triclinic Tb<sub>2</sub>CuGe<sub>4</sub>O<sub>12</sub> in P-1 was studied in r²SCAN, where its hole mass (at 16° from [1−11]) equals 5.1 m_e and its hole mass (at 20° from [11−1]) equals 16 m_e. Within r²SCAN, tetragonal Mg<sub>2</sub>SiO<sub>4</sub> in I-42d is found to have a hole mass (in the ab plane) of 4.1 m_e and a hole mass (along c) of 17 m_e. tetragonal RbKMg<sub>2</sub>Sb<sub>2</sub> in P4mm was studied in r2SCAN+rVV10, where its hole mass (in the ab plane) equals 0.42 m_e and its hole mass (along c) equals 12 m_e. Within r2SCAN+rVV10, monoclinic PdReCl<sub>6</sub> in C2/m is found to have a hole mass (along c) of 1.7 m_e and a hole mass (normal to the bc plane) of 3.0 m_e. trigonal ordered CaI<sub>1.5</sub>Br<sub>0.5</sub> in P-3m1 was studied in r2SCAN+rVV10, where its hole mass (in the ab plane) equals 2.6 m_e and its hole mass (along c) equals 0.52 m_e. monoclinic Li<sub>2</sub>Ni<sub>2</sub>PdO<sub>6</sub> in C2/m was studied in r2SCAN+U, where its hole mass (along b) equals 2.9 m_e, its hole mass (at 15° from [10−1]) equals 3.1 m_e and its hole mass (at 15° from [101]) equals 5.9 m_e. triclinic C<sub>14</sub>H<sub>11</sub>N<sub>2</sub>NdO<sub>11</sub> in P-1 was studied in r2SCAN+rVV10, where its hole mass (at 11° from a) equals 4.5 m_e, its hole mass (at 14° from [01−1]) equals 22 m_e and its hole mass (at 14° from [011]) equals 31 m_e. SmYO2Br2 in P4mm was studied in r2SCAN+rVV10, where its hole mass (in the ab plane) equals 2.2 m_e and its hole mass (along c) equals 1.4 m_e. rhombohedral InS in R3m was studied in r²SCAN, where its hole mass (in the ab plane) equals 2.9 m_e and its hole mass (along c) equals 0.17 m_e. Within r2SCAN+rVV10, monoclinic C<sub>8</sub>H<sub>12</sub>O<sub>2</sub> in P2<sub>1</sub>/c is found to have a hole mass (at 17° from a) of 2.2 m_e, a hole mass (at 17° from the normal to the ab plane) of 9.3 m_e and a hole mass (along b) of 10 m_e. Within r2SCAN+U, TlSnVF6 in P1 is found to have a hole mass (at 6° from [01−1]) of 6.3 m_e and a hole mass (at 3° from [011]) of 19 m_e. monoclinic Cs<sub>3</sub>Zr<sub>2</sub>P<sub>5</sub>S<sub>18</sub> in Cc was studied in r2SCAN+rVV10, where its hole mass (along b) equals 6.9 m_e and its hole mass (along a) equals 8.2 m_e.